| Crystal | Space group | Case | Theory | Remark | Result |
|---|---|---|---|---|---|
| adsorbate-free Si(001)-(2×1) | - | reaction SiH3CH3(g) → SiH2CH3* + H* (dissociative adsorption) at facing atoms of two dimer rows (bare Si and bare Si), periodic surface cell, 2.36 nm² | r2SCAN+rVV10 | a state with two lone dangling bonds may have a lower, spin-polarized form | change in the product's energy relative to the separated reactants on including ZPE 0.04 eV |
| decomposition of surface-bound NH2N to surface-bound NHN and hydrogen adatom on Mo(111) | - | - | optB88-vdW//rev-vdW-DF2 | not checked against measurements | ΔEr (each adsorbed species calculated separately) -0.34 eV |
| D022 niobium trialuminide | - | D0_22 structure | TASK | not checked against measurements | resistivity–mean free path product for transport along a, constant-λ approximation 89.1 ×10⁻¹⁶ Ω m²; resistivity–mean free path product for transport along c, constant-λ approximation 69.2 ×10⁻¹⁶ Ω m²; ρλ averaged over directions at constant λ 81.3 ×10⁻¹⁶ Ω m² |
| Hf(NEt2)4 adsorbed on Ru(0001), with a full layer of H in fcc hollows | - | coverage 0.63 per nm², reacted: HfC16H41N4 (with H from the surface, unbound) | rev-vdW-DF2 | not checked against measurements; other products may be lower | reactive adsorption energy from the gas (negative if exothermic) -1.41 eV |
| isolated AlN(0001) slab of 2 cation planes built from the P6_3mc wurtzite phase | - | 2×2 surface unit cell, area 33 Å², 3 F⁻ added to the positively charged face and an equal number of H⁺ to the negatively charged face | one-shot HSE06 on r2SCAN+rVV10 orbitals and geometries | this method missed its lab check; sensitive to the arrangement of H; the k-mesh can miss a band edge | ionization energy from the bulk VBM at the positive polar surface 9.88 eV; IE from the bulk valence band edge (P⁻ face) 5.47 eV |
| gaseous IrF2(OH) | - | name: difluoro(hydroxo)iridium | binary-encounter-Bethe (BEB) theory on Hartree-Fock orbitals with an ωB97M-V threshold | not checked against measurements; Hartree-Fock's electronic state may differ from DFT's | total ionisation cross section σ_ion for 12 eV electrons 0.0635 Å²; total ionisation cross section σ_ion for 15 eV electrons 0.391 Å²; total ionisation cross section σ_ion for 20 eV electrons 1.54 Å²; total ionisation cross section σ_ion for 30 eV electrons 4.12 Å²; total ionisation cross section σ_ion for 50 eV electrons 6.71 Å²; total ionisation cross section σ_ion for 70 eV electrons 7.71 Å² |
| the gas-phase ion-pair formation e⁻ + Mo(O2CH)3 → Mo(O2CH)2⁺ + O2CH⁻ + e⁻ | - | - | B2GP-PLYP-D3(BJ)//ωB97X-D3(BJ) | not checked against measurements | thermodynamic threshold energy at 0 K 8.62 eV |
| SiF3I adsorbed on Ru/Si-terminated CsCl-type RuSi(110) | - | - | optB88-vdW//rev-vdW-DF2 | the same calculation in rev-vdW-DF2 missed its lab check | adsorption energy, with more negative values meaning stronger binding -0.56 eV; formation energy relative to HF(g), SiH4(g), HI(g) and H2(g) -5.16 eV |
| gaseous GaMe3(AsH3)⁺ | - | doublet, cation of: (arsine)trimethylgallium | ωB97X-D3(BJ) | - | ZPE 3.559 eV |
| a free-standing (100) film of 8 cation layers cut from tetragonal (P42/nmc) HfO2 | - | indexed on a 3.6 × 3.6 × 5.2 Å cell, with 4 H2O taken up on each face per 37 Å² cell | r2SCAN+rVV10 | not checked against measurements; it may have no barrier to the lower form; some molecules are loosely bound and turn easily; sensitive to the arrangement of H; only metastable | cation sublattice layer spacing L7–L8 (L1 at the face with the higher vacuum level E_vac) 1.487 Å |
| Al2O3 on the cation-terminated In0.5Ga0.5As(001) surface | - | O atom (bonded to 4 Al at 1.76 to 2.28 Å; 6.3 Å into the amorphous Al2O3 from the interface) in a stack | PBEsol ΔSCF on HSE06 geometries | atoms' shifts narrowly missed their lab check; one small model of the interface; the alloy is an ordered stand-in | O 1s core-level shift with respect to the mean binding energy in the a-Al2O3 interior -0.35 eV; initial-state contribution to the O 1s core-level shift relative to the mean line inside the amorphous Al2O3 -0.19 eV; core-hole screening contribution to the O 1s shift with respect to the average line in the interior of the amorphous Al2O3 -0.16 eV |
| a-Si4O5N2 | - | one CH4 molecule, static structure, most stable location in one simulation box, center-to-nearest-atom distance in undisturbed glass: 3.24 Å, shortest contact: H···O 2.46 Å | r2SCAN+rVV10 | a learned potential made the glass | highest harmonic normal-mode frequency of the gas species with the glass network fixed 3160 cm⁻¹; 2nd highest harmonic vibrational wavenumber of the guest in the rigid glass 3140 cm⁻¹; 3rd highest guest harmonic frequency in the frozen-host approximation 3140 cm⁻¹; 4th highest harmonic eigenfrequency of the guest with the glass immobilised 3020 cm⁻¹; 5th highest harmonic eigenfrequency of the guest with the glass immobilised 1540 cm⁻¹; 6th highest harmonic eigenfrequency of the guest with the glass immobilised 1540 cm⁻¹ |
| otherwise hydrogen-terminated Si(001) 2x1 surface | - | reaction B2H6(g) → BH3* + BH3(g) (dissociative adsorption; one BH3 stays on the C atom) at the two atoms of one dimer (bare Si and bare C), periodic surface cell, 2.36 nm² | ωB97M-V//r2SCAN+rVV10 | r2SCAN+rVV10 missed its lab check on barriers; the saddle covers only part of the step | Ea (relative to the adsorbed state) 0.21 eV; ΔE‡ measured from the infinitely separated reactants -0.08 eV; max(Ej − Ei) over all states i and later states j of the reaction path, including the desorbed state 0.46 eV |
| NbO | Pm-3m | r2SCAN structure | r2SCAN + spin-orbit coupling | - | product of bulk resistivity and electron mean free path, ρ₀λ, for constant mean free path 11.2 ×10⁻¹⁶ Ω m² |
| bare W(110) substrate | - | ordered monolayer of the carboxylic acid C13H10O2 (R-COOH → RCOO* + ½ H2, R = biphenyl-4-yl), 1-molecule cell, 3.54 molecules/nm² | rev-vdW-DF2 | this kind of calculation missed its lab check; such changes were mostly too negative; a carboxylate has bent over, and binds through its carbon too | overlayer-induced change in work function ΔW -1.01 eV |
| isolated neutral H–S atom pair | - | lowest state found, head-on (180° c.m. scattering), c.m. energies | scalar-relativistic Hartree-Fock | not checked against measurements | closest-approach distance at 1 eV 0.972 Å; closest-approach distance at 3 eV 0.912 Å; closest-approach distance at 10 eV 0.788 Å; closest-approach distance at 30 eV 0.625 Å; closest-approach distance at 100 eV 0.4136 Å; closest-approach distance at 300 eV 0.2365 Å |